Calculated properties

crystal & space group & theory & remark & E_mix (ref. TaNb4 and TaV4, both I4/m) [meV atom⁻¹] \\
\hline
Nb2TaV2 & Cm & WC & doubtful: it includes the strain energy of another functional's geometry & 44.40 \\